{"formula": "alpha-SnS", "sg": "Pnma", "xc": "r2SCAN+rVV10", "formation energy from the elements [eV/atom]": -0.52, "measured": "formation enthalpy -100 kJ/mol, or -0.5182 eV/atom (298 K)"}
{"formula": "Ga₃CuAs₂Se₂", "sg": "P4̄m2", "xc": "r2SCAN", "formation energy from the elements [eV/atom]": -0.51}
{"formula": "MoFeO₄", "sg": "P2/c", "xc": "r2SCAN+U", "formation energy from the elements [eV/atom]": -1.85, "measured": "MoFeO4 (phase not stated): formation enthalpy -1075 kJ/mol, or -1.8569 eV/atom (298 K)"}
{"formula": "Cu₂TlS₂", "sg": "I4/mmm", "xc": "r2SCAN", "formation energy from the elements [eV/atom]": -0.35}
{"formula": "Ga₄MgO₇", "sg": "C2/c", "xc": "r2SCAN", "formation energy from the elements [eV/atom]": -2.22}
{"formula": "Bi₂PbPo₄", "sg": "R3̄m", "xc": "r2SCAN+rVV10", "formation energy from the elements [eV/atom]": -0.21}
{"formula": "AgGa0.633Al0.367O2", "sg": "R-3m", "case": "random alloy", "xc": "r2SCAN", "formation energy from the elements [eV/atom]": -1.70}
{"formula": "ZrS₂Cl₂", "sg": "C2/m", "xc": "r2SCAN+rVV10", "formation energy from the elements [eV/atom]": -1.67}
{"formula": "SrSn₀.₁₂₅Zr₀.₈₇₅O₃", "sg": "I4/mcm", "case": "disordered solid solution", "xc": "r2SCAN", "remark": "The cell didn't keep the structure that is given, since the atoms of one kind of site moved 0.36 Å together, so its values are those of a distorted form", "formation energy from the elements [eV/atom]": -3.45}
{"formula": "PdTe₄", "sg": "Pmna", "xc": "r2SCAN+rVV10", "formation energy from the elements [eV/atom]": -0.14}
{"formula": "Fe₀.₅Ni₀.₅Ta₂O₆", "sg": "P4₂/mnm", "case": "disordered solid solution", "xc": "r2SCAN+U", "formation energy from the elements [eV/atom]": -2.83}
{"formula": "BaSr2Ni", "sg": "Cmcm", "xc": "r2SCAN+rVV10", "formation energy from the elements [eV/atom]": 0.10}